Computed values

Calculations on polar o-Hf0.5Zr0.5O2 with 6.25% of the cations replaced by Al and 1.56% of the O sites left vacant as compensation (lattice-matched to the polar phase's (001) plane under +3% biaxial strain, own minimum-energy orientation, cation disorder from a single Hf15Zr15Al2O63 SQS) with GGA-PBEsol (remark: not checked against measurements) yield an energy difference ΔE w.r.t. the monoclinic (m) film of 85.5 meV per formula unit. Calculations on antipolar Pbca-ZrO2 with 6.25% of the host cations replaced by silicon (lattice-matched to the polar phase's (111) plane under +2% biaxial strain, own minimum-energy orientation, cation disorder from a single Zr30Si2O64 SQS) with GGA-PBEsol (remark: not checked against measurements) yield an energy difference ΔE w.r.t. the monoclinic (m) film of 48.9 meV per formula unit. With r2SCAN+rVV10, we obtain for ZrO2 + 6.25 at.% Al (cation basis), orthorhombic Pbca, antipolar, with 1.56% of O sites empty to balance the dopant charge (lattice-matched to the polar phase's (001) plane under +3% biaxial strain, own minimum-energy orientation, cation disorder from a single Zr30Al2O63 SQS) (remark: not checked against measurements) an energy difference ΔE w.r.t. the monoclinic (m) film of 91.6 meV per formula unit. With r²SCAN, we obtain for polar orthorhombic (Pca21) HfO2 with Si on 6.25% of the cation sites (clamped to the polar phase's (001) plane at +2% biaxial strain, in its own lowest orientation, one quasi-random Hf30Si2O64 cell) (remark: not checked against measurements) an energy difference ΔE w.r.t. the monoclinic (m) film of 63.4 meV per formula unit. Calculations on tetragonal (P42/nmc) Hf0.5Zr0.5O2 with Si on 6.25% of the cation sites (clamped to the polar phase's (001) plane at 0% biaxial strain, in its own lowest orientation, one quasi-random Hf15Zr15Si2O64 cell) with HSE06 on r2SCAN+rVV10 geometries (remark: the same calculation in r2SCAN+rVV10 missed its lab check; the monoclinic phase is strongly distorted; the tetragonal cell is distorted, and is tetragonal only on average) yield an energy difference ΔE w.r.t. the monoclinic (m) film of 15.2 meV per formula unit. Calculations on polar o-Hf0.5Zr0.5O2 with 6.25% of the cations replaced by Ga and 1.56% of the O sites left vacant as compensation (lattice-matched to the polar phase's (111) plane under +3% biaxial strain, own minimum-energy orientation, cation disorder from a single Hf15Zr15Ga2O63 SQS) with r²SCAN (remark: not checked against measurements; the best-oriented polar phase is strongly distorted) yield an energy difference ΔE w.r.t. the monoclinic (m) film of 46.4 meV per formula unit. With GGA-PBEsol, we obtain for Ge-doped polar orthorhombic ZrO2 (Pca2₁) with Ge on 6.25% of cation sites (lattice-matched to the polar phase's (001) plane under +3% biaxial strain, own minimum-energy orientation, cation disorder from a single Zr30Ge2O64 SQS) (remark: not checked against measurements) an energy difference ΔE w.r.t. the monoclinic (m) film of 75.5 meV per formula unit.